DFT results

compound & space group & system & method & theoretical band gap [eV] & experimental value \\
\hline
Mo1 Se6 W1 & P3m1 & - & HSE06 & 0.0 & - \\
La3 Mg4 Sr1 & Cmmm & - & PBEsol & 0.0 & - \\
Cd3 Te4 Zn1 & P-43m & - & HSE06 & 1.7 & - \\
Hf1 Nb1 Se1 Te3 & Pm & - & HSE06 & 0.0 & - \\
Al2 Ga1 Te3 & C2/m & - & r2SCAN-L & 1.7 & - \\
Ca1 Cd1 Mg2 Se4 & Fmmm & lattice fixed to that of CaMg2MnSe4 & r2SCAN & 1.8 & - \\
S & P21/c & at 1.5 GPa & GW (G0W0@r2SCAN) & 3.6 & S (Fddd) at ambient pressure: band gap = 2.65 eV (direct) \\
Al3 Nb1 Ru2 & P4/mmm & +3.38% shear deformation between [001] and [100] & HSE12s & 0.0 & - \\
Au1 Cu2 La1 & Amm2 & - & r2SCAN & 0.0 & - \\
WGeO4 & P4/mmm & - & LAK & 0.0 & - \\
C10H10O4S2 & P-1 & at 4 GPa & MGGAC & 3.2 & - \\
Cl4 Li2 Mn1 & I-42m & under biaxial strain of +1.6% in the (001) plane & HSE06 & 5.7 & - \\
Bi1 La6 Sb1 Se6 & Cm & - & HSE06 & 1.3 & - \\
S2 Se5 Te1 Zr4 & P3m1 & +1.5% (0001) biaxial strain, out-of-plane dimension fixed & sX-LDA & 0.0 & - \\
LiNbO3-type zinc metagermanate & R3c & - & TPSSh & 3.0 & - \\
F2 Se2 W1 & Cmcm & - & r2SCANh & 1.5 & - \\
Co1 Zn1 & Pmmn & lattice fixed to that of PdZn & PBEsol+SOC & 0.0 & - \\
C5N4 & R3c & - & HSE06+D3 & 7.7 & - \\
As2 Ga4 N1 P1 & P-4m2 & - & r2SCAN & 0.4 & - \\
Au5 Ti3 & P4/mmm & - & BEEF-vdW & 0.0 & - \\
CaPt2AlSn & P4/nmm & - & HSE06 & 0.0 & - \\
Cd1 Pb1 Se6 Sn4 & P2/m & at 6 GPa & r2SCAN & 0.0 & - \\
N1 Sc4 & Cmce & - & PBEsol & 0.0 & - \\
A15 V3Ga & Pm-3n & - & LDA (VWN) & 0.0 & band gap = 0 eV (β, Cr3Si type, a metal, no gap) \\